DFT results

[Boltzmann equation in the hybrid HSE06] Ba1 Nb2 O6 (#55): κC/(κP + κC) at 300 K (phonon BTE, HSE06) = 21.32 %, lattice thermal conductivity anisotropy ratio κ_max/κ_min at 300 K (BTE, HSE06) = 4.07, smallest principal value of the HSE06 BTE lattice thermal conductivity tensor at 300 K = 1.55 W m-1 K-1, average phonon linewidth as a percentage of frequency at 300 K from a BTE calculation at the HSE06 level = 4.48 %, average lattice thermal conductivity at 300 K from the Boltzmann transport equation (HSE06) = 3.19 W m-1 K-1, isotropically averaged κph for 20 nm grains at 300 K at the HSE06 level = 2.58 W m-1 K-1
[Boltzmann equation in the hybrid HSE06] Ba2Cu3O5 (Cmmm): κC/(κP + κC) at 300 K (phonon BTE, HSE06) = 8.40 %, mode-averaged phonon linewidth normalized by frequency at 300 K with the HSE06 hybrid functional = 2.7 %